First-principles data

Task: estimate the DD-r2SCAN result for Os on Si's site in beta-Si3N4 [P63/m] (net spin 1 μB at charge -1 and 0 μB at charge -2, in a metastable form at charge -1) (remark: one charge is never the lowest (negative U); the spin is unsure; such values missed their lab check).
Answer: vertical emission energy for radiative electron capture at charge state -1 3.58 eV, vertical photoionization energy for electron emission from charge state -2 5.24 eV, vertical emission energy for radiative capture of a hole by the defect in charge state -2 1.71 eV and Franck-Condon photoionization energy for hole release from charge -1 3.38 eV

Q: What does HSE06 give for gold in an interstitial position in m-HfO₂ (μ_tot(q = +1) = 0 μB, μ_tot(q = 0) = 1 μB) (remark: one charge is never the lowest (negative U); the host also self-traps holes; such energies were too low in their lab check)?
A: The vertical emission energy for radiative capture of a hole by the defect in charge state 0 is 2.93 eV and the Franck-Condon photoionization energy for hole release from charge +1 is 5.28 eV.

Task: estimate the HSE06 result for interstitial F next to interstitial H in α-quartz SiO2 [P3221] (net spin 1 μB at charge +1 and 0 μB at charge 0, in a metastable form at charge 0) (remark: such energies were too low in their lab check).
Answer: vertical emission energy for radiative electron capture at charge state +1 5.27 eV and Franck-Condon photoionization energy for hole release from charge +1 2.55 eV

Q: What does DD-r2SCAN give for substitutional iridium on the silicon site in 4H-SiC (Si_h site, net magnetic moment 1 μB when the charge is 0 and 2 μB when it is -1) (remark: such values missed their lab check)?
A: The vertical emission energy for radiative electron capture at charge state 0 is 0.75 eV, the vertical photoionization energy for electron emission from charge state -1 is 1.34 eV, the vertical emission energy for radiative capture of a hole by the defect in charge state -1 is 2.16 eV and the Franck-Condon photoionization energy for hole release from charge 0 is 2.76 eV.

Q: What does r²SCAN give for substitutional ruthenium on the zirconium site in m-ZrO₂ (μ_tot(q = 0) = 2 μB, μ_tot(q = -1) = 1 μB) (remark: the host also self-traps holes; such energies were too low in their lab check)?
A: The vertical emission energy for radiative capture of a hole by the defect in charge state -1 is 1.51 eV and the Franck-Condon photoionization energy for hole release from charge 0 is 3.00 eV.

Task: estimate the HISS result for nitrogen in an interstitial position in diamond cubic Si [Fd3̄m, no. 227] (spin magnetic moments of 1 and 0 μB in charge states 0 and -1, respectively, metastable in charge state 0) (remark: such values missed their lab check).
Answer: vertical emission energy for radiative electron capture at charge state 0 0.71 eV, vertical photoionization energy for electron emission from charge state -1 1.04 eV, vertical emission energy for radiative capture of a hole by the defect in charge state -1 0.38 eV and Franck-Condon photoionization energy for hole release from charge 0 0.72 eV

Q: What does DD-r2SCAN give for substitutional lithium on the gallium site in β-Ga₂O₃ (Ga site in a shell of 4 O, mean radius 1.84 Å, charge states +1 and 0 with net moments of 3 μB and 2 μB respectively, the 0 state being metastable) (remark: the spin is unsure; the host also self-traps holes; such values missed their lab check)?
A: The vertical emission energy for radiative capture of a hole by the defect in charge state 0 is 0.57 eV and the Franck-Condon photoionization energy for hole release from charge +1 is 3.25 eV.

Q: What does HSE06 give for a pair made of substitutional yttrium on the aluminum site and an aluminum-site vacancy in wurtzite AlN [P6₃mc, no. 186] (spin magnetic moments of 1 and 0 μB in charge states -2 and -3, respectively, metastable in charge state -3) (remark: such energies were too low in their lab check)?
A: The vertical emission energy for radiative electron capture at charge state -2 is 1.76 eV, the vertical photoionization energy for electron emission from charge state -3 is 3.77 eV, the vertical emission energy for radiative capture of a hole by the defect in charge state -3 is 1.82 eV and the Franck-Condon photoionization energy for hole release from charge -2 is 3.83 eV.

Task: estimate the DD-r2SCAN result for a nitrogen-site vacancy in wurtzite GaN [P6₃mc, no. 186] (μ_tot(q = +3) = 0 μB, μ_tot(q = +2) = 1 μB) (remark: one charge is never the lowest (negative U); such values missed their lab check).
Answer: vertical emission energy for radiative electron capture at charge state +3 2.04 eV and Franck-Condon photoionization energy for hole release from charge +3 1.65 eV

Task: estimate the DD-r2SCAN result for the antimony–vacancy pair (E center) in diamond-cubic Ge [Fd3̄m, no. 227] (μ_tot(q = -2) = 1 μB, μ_tot(q = -3) = 0 μB) (remark: less sure for a partly filled level; depends on the cell's size; such values missed their lab check).
Answer: vertical emission energy for radiative electron capture at charge state -2 0.12 eV, vertical photoionization energy for electron emission from charge state -3 0.20 eV, vertical emission energy for radiative capture of a hole by the defect in charge state -3 0.50 eV and Franck-Condon photoionization energy for hole release from charge -2 0.59 eV